## magnesium carbide Mg2C (Fm-3m), -3.6% strain applied along the [001] axis
DFT-PBEsol results
mean electron mass: 0.26 m_e

## YScAlInN4 (Cm), +2.4% uniaxial strain along [001], other dimensions held
DFT (r2SCAN) results
mean electron mass: 0.46 m_e

## Sc2BiO4Br (P4/mmm)
LDA (VWN) results
mean electron mass: 0.85 m_e

## Hf2N2O (Cc)
DFT-PBEsol results
remark: doubtful
mean electron mass: 0.96 m_e

## Zn2MgWO6 (I4/m)
DFT-PBE results
mean electron mass: 0.31 m_e

## Hf2Zr3O10 (C2/m), +1.5% shear strain between [001] and [010]
DFT-PBEsol results
mean electron mass: 0.82 m_e

## HfSi3O8 (P2/m)
rev-vdW-DF2 results
mean electron mass: 0.79 m_e

## Li2CdSiTe4 (I-4), +4.5% shear strain between [100] and [001]
PW91 results
remark: doubtful
mean electron mass: 0.60 m_e

## GaB5N6 (P-62m), -2.4% (11-20) biaxial strain
SCAN results
mean electron mass: 0.69 m_e

## 2H-SnS2 (P-3m1), -0.8% (0001) biaxial strain
PBEsol+D3 results
mean electron mass: 0.35 m_e

## Cs2SnBr3I3 (Fmm2), [001], [010] shear strain component = +3%
DFT-PBEsol results
remark: doubtful: the gap is so narrow that the bands may be inverted
mean electron mass: 0.23 m_e

## scandium indium aluminum nitride ScInAl2N4 (P3m1)
DFT (LDA) results
mean electron mass: 0.28 m_e

## Rb5SeCl3 (P-62m)
PBE+D3(BJ) results
mean electron mass: 0.48 m_e

## WMo3Se3Te5 (P3m1), [1-100], [0001] shear strain component = +1.12%
rev-vdW-DF2 results
mean electron mass: 0.46 m_e

## Rh2O3(II)-type In2O3, -1.2% strain applied along the [001] axis
DFT-PBEsol results
mean electron mass: 0.14 m_e
experiment: unstrained In2O3 (Ia-3): electron mass = 0.3 m_e (density-of-states)

## lithium vanadium niobium oxide Li2VNbO6 (Fm-3m)
DFT-PBEsol results
remark: doubtful
mean electron mass: 0.38 m_e

## YInN2 (P4/nmm)
DFT-PBE results
mean electron mass: 0.29 m_e

## cubic SrZrO3 (Pm-3m)
DFT (r2SCAN) results
mean electron mass: 0.51 m_e

## gallium aluminum arsenide Ga2AlAs3 (P3m1), under biaxial strain of +2.4% in the (0001) plane, other dimensions fixed
PW91 results
mean electron mass: 0.04 m_e

## hafnium titanium sulfide Hf2TiS6 (P-3m1)
rev-vdW-DF2 results
remark: doubtful: the gap is so narrow that the bands may be inverted
mean electron mass: 0.79 m_e

## ScBi2GaO6 (R3), on the lattice of ScBi2AlO6
DFT-PBEsol results
mean electron mass: 0.64 m_e

## GeSe, two-dimensional (2D) nanosheet, lattice fixed to that of GeS
DFT-PBE results
mean electron mass: 0.20 m_e

## Ge4S2SeTe (Pm), +3% (001) biaxial strain
rev-vdW-DF2 results
mean electron mass: 0.27 m_e

## ScCu2InO4 (P2/m)
LAK results
mean electron mass: 0.64 m_e